Simulation summary

According to r²SCAN+rVV10, polar orthorhombic HfO2 (space group Pca2₁) (εxx = εyy = +3% referred to the polar phase's (001) plane, this phase's own lowest-energy orientation) has a mean Bader charge on Hf atoms of 2.74 e and a mean Bader charge on O atoms of -1.37 e.